DFT results

compound  system  method  remark  IR band intensity per simulation cell (electric field along the surface normal) [km/mol]
hydroxylated α-cristobalite SiO$_{2}$(101) (single silanols, 4.9 OH/nm²)  band of the C-C stretch of CH2 bonded to two C (mixed with the bend of CH bonded to two C and Ru; one mode per cell) at the reacting site after the step Ru(chd)(CO)3 → Ru(chd)(CO)2* + CO (chd = 1,3-cyclohexadiene), 1.6 nm² per periodic cell  r²SCAN+rVV10  not checked against measurements; the product may have lower forms  0.2
uncovered (0001) face of ruthenium  band of the skeletal bend at C bonded to two C, O and Ru (the 4th highest in wavenumber of 4 such; one mode per cell) at the reacting site after the step Cu(acac)2 → Cu(acac)* + acac*, 1.0 nm² per periodic cell  r²SCAN+rVV10  not checked against measurements; the product may have lower forms  0.2